Computed values

TiCr2 (Fd-3m), +2.4% uniaxial strain along [111], other dimensions held by PET-OMAD-S (machine-learned potential) => total energy per atom referenced to zero strain 5.794 meV/atom, uniaxial stress σ (positive in tension) 5.915 GPa
corundum-type vanadium sesquioxide (R-3c), uniaxial [11-20] strain of +3%, laterally clamped by SevenNet-0 (machine-learned potential) => total energy per atom referenced to zero strain 5.943 meV/atom, uniaxial stress σ (positive in tension) 5.816 GPa
In3Ga4AlAs8 (Pm), under biaxial strain of +2% in the (010) plane by r2SCAN => total energy per atom referenced to zero strain 8.310 meV/atom, mean biaxial stress (tension positive) 2.660 GPa
CaLa2Ni4Ga2 (C2/m), shear strain of +2.25% between the [001] and [010] directions by MACE-MPA-0 (machine-learned potential) => total energy per atom referenced to zero strain 0.754 meV/atom, shearing stress 0.554 GPa
TaSi2 (C2/m), -1% uniaxial strain along [001] by PET-OMAD-S (machine-learned potential) => total energy per atom referenced to zero strain 1.034 meV/atom, uniaxial stress σ (positive in tension) -2.076 GPa
Zr3S2Se2Te2 (P-3m1), under biaxial strain of +1% in the (0001) plane by r²SCAN+D3(BJ) => total energy per atom referenced to zero strain 1.581 meV/atom, mean biaxial stress (tension positive) 1.108 GPa
Mn2Ga5 (P4/mbm), +3.6% biaxial strain in the (110) plane, other dimensions held by r2SCAN (remark: doubtful) => total energy per atom referenced to zero strain 19.30 meV/atom, mean biaxial stress (tension positive) 4.095 GPa
TiNi5Cu2 (I4/mmm), -0.8% biaxial strain in the (001) plane by r2SCAN => total energy per atom referenced to zero strain 0.898 meV/atom, mean biaxial stress (tension positive) -1.457 GPa
Nb2Mo2CN3 (P3m1), under uniaxial strain of +1.2% in the [0001] direction by MACE-MPA-0 (machine-learned potential) => total energy per atom referenced to zero strain 2.411 meV/atom, uniaxial stress σ (positive in tension) 6.025 GPa
iron monosilicide (Pm-3m), under biaxial strain of +1.5% in the (111) plane by LDA => total energy per atom referenced to zero strain 5.320 meV/atom, mean biaxial stress (tension positive) 6.309 GPa
Fe7Ni (Pmmm), -1.5% biaxial strain in the (001) plane by EAM (force field) => total energy per atom referenced to zero strain 6.541 meV/atom, mean biaxial stress (tension positive) -6.258 GPa
Ba2YZrO6 (C2/m), under biaxial strain of +1.5% in the (010) plane by MACE-MPA-0 (machine-learned potential) => total energy per atom referenced to zero strain 4.150 meV/atom, mean biaxial stress (tension positive) 2.650 GPa
Cd5ZnSSe5 (P3m1), -3% biaxial strain in the (0001) plane, other dimensions held by Stillinger-Weber (force field) => total energy per atom referenced to zero strain 22.23 meV/atom, mean biaxial stress (tension positive) -4.747 GPa
kyanite (Al2SiO5) (P-1), +2% biaxial strain in the (001) plane by PET-MAD-S 1.6 (machine-learned potential) (remark: doubtful: a label or description may not fit the structure that was computed) => total energy per atom referenced to zero strain 8.204 meV/atom, mean biaxial stress (tension positive) 6.873 GPa
CsCl-type CsBr (Pm-3m), -2.4% biaxial strain in the (110) plane, other dimensions held by PET-OMAD-S (machine-learned potential) => total energy per atom referenced to zero strain 5.579 meV/atom, mean biaxial stress (tension positive) -1.054 GPa
MAX-phase V2GaC, under biaxial strain of +2.4% in the (10-10) plane by MACE-MPA-0 (machine-learned potential) => total energy per atom referenced to zero strain 12.43 meV/atom, mean biaxial stress (tension positive) 6.643 GPa